rearranged configuration of a-Ta2O5 with surface OH after HF adsorption at 1.6 molecules/nm², surface unit cell of 1.27 nm²
functional: r2SCAN+rVV10
remark: from a provisional projection; one patch of a glass that a learned potential made
avg. ICOHP (O–Ta back bonds, intact), before modification, surface O binding 1 added H: -6.59 eV
⟨ICOHP⟩ of intact O–Ta backbonds, after modification, surface O with 1 added H: -4.23 eV